{"compound": "Cu", "space_group": "Fm-3m, no. 225", "system": "(111) cleavage through a layer of substitutional Sn on Cu sites, tin sheet concentration 4.52/nm², equivalent to 1 in every 4 primitive planar cells, neutral supercell, split at an interlayer distance of 2.06 Å", "method": "RPBE on rescaled r2SCAN geometries", "remark": "the same calculation in r2SCAN missed its lab check", "change in the relaxed work of separation per Sn atom (its segregation energy from the crystal to the new surface, negative if it embrittles) [eV]": -1.26, "relative change in the relaxed work of separation (from the pure crystal's) [%]": -38.8}